{"formula": "Ni diffusion in bulk fcc Al", "xc": "r2SCAN meta-GGA", "remark": "this method missed its lab check", "Em of the Ni–vacancy complex on Al sites [eV]": 1.01, "migration barrier of the Ni interstitial or interstitialcy [eV]": 1.09}